Calculated properties

Formula, Symmetry, System, Method, Remark, Surface energy [J/m²]
orthorhombic BaCeO3, Pnma, "(001) surface plane, 6.2 Å thick film", PBEsol, -, 0.86
orthorhombic ZrTiSi4, Amm2, "(010) surface plane, 9.0 Å thick film", PBEsol, -, 2.14
TiVGeSi3, C2, "(100) surface, 6.3 Å film", PBE, -, 1.77
Al5PAs4, I-4m2, "(100) surface, 8.0 Å film", MS2, doubtful: it includes the strain energy of another functional's geometry, 0.92
rhombohedral Ti3N2, R-3c, "(0001) surface plane, 4.8 Å thick film", BLYP, doubtful: it includes the strain energy of another functional's geometry, 2.27
CrB-type CaSi, -, "(001) surface plane, 7.7 Å thick film", MACE-MPA-0 (machine-learned potential), -, 0.83
tetragonal WGeSi, I4mm, "(100) surface plane, 8.2 Å thick film", LDA, doubtful: it includes the strain energy of another functional's geometry, 2.60
cubic Mn, Fm-3m, "(110) surface plane, 12.4 Å thick film", PBE, doubtful, 2.96